Calculated properties

* Sr2IrZn [R3m], neutral Ir-on-Zn antisite, 28-atom cell: DFT-LDA density of states within about 0.4 eV of the Fermi energy 0.591 states/eV per atom